DFT results

formula, symmetry, case, method, remark, ⁷Li A-tensor eigenvalue with the smallest absolute value [MHz], ⁷Li A-tensor eigenvalue with the second-largest absolute value [MHz], ⁷Li A-tensor eigenvalue with the largest absolute value [MHz]
wurtzite GaN, P63mc, "Li on Ga's site next to a vacancy of N, charge 0, spin 1/2, about Cs symmetry, nucleus: Li with 3 N at 1.95 to 1.96 Å, part of the defect, 3.51 Å from the atom with the most spin", HSE06, this charge is never the stable one, 1.31, -2.25, -2.25